Task: estimate the rMS-RPBEl result for the (11-20) surface of CdZn3Se2Te2 (space group P3m1) (6.3 Å film) (remark: doubtful: it includes the strain energy of another functional's geometry).
Answer: surface energy 0.1 J/m2

Q: What does r²SCAN+SOC give for the (110) surface of ScZr4Cu (space group P4/mmm) (4.5 Å film) (remark: doubtful: it includes the strain energy of another functional's geometry)?
A: The surface energy is 1.5 J/m2.